Task: estimate the PBEsol on r²SCAN+rVV10 geometries result for (Mg, Ta) co-doped rutile TiO₂ with 2 Mg and 4 Ta on Ti sites in 12 formula units (lowest arrangement found, stress-free, space group Cmmm, the ideal rutile cell's axes a ≤ b) (remark: not checked against measurements).
Answer: mean Born effective charge Z*_aa of Ta 7.86 e, average Born effective charge of Ta along the b axis 7.86 e, mean Ta Born charge Z* parallel to the c axis 7.01 e, mean Born effective charge Z*_aa of O -2.91 e, average Born effective charge of O along the b axis -2.91 e and mean O Born charge Z* parallel to the c axis -3.22 e

Q: What does PBEsol on r²SCAN+rVV10 geometries give for (Al, Ta) co-doped rutile TiO₂ with 1 Al and 1 Ta on Ti sites in 8 formula units (lowest arrangement found, (110) film clamped to the lattice of SnO2, space group Cm, the ideal rutile cell's axes a ≤ b) (remark: not checked against measurements; functionals give different space groups; for one orientation of the dopants)?
A: The mean Born effective charge Z*_aa of Ta is 6.80 e, the average Born effective charge of Ta along the b axis is 6.80 e, the mean Ta Born charge Z* parallel to the c axis is 6.45 e, the mean Born effective charge Z*_aa of O is -2.75 e, the average Born effective charge of O along the b axis is -2.75 e and the mean O Born charge Z* parallel to the c axis is -2.89 e.